Crystal  Space group  Functional  ΔHf [eV/atom]
tetragonal BeCdPb2As4  I-4  PET-OMAD-S (machine-learned potential)  0.07
V2MnAl  P42/mmc  LAK  -0.01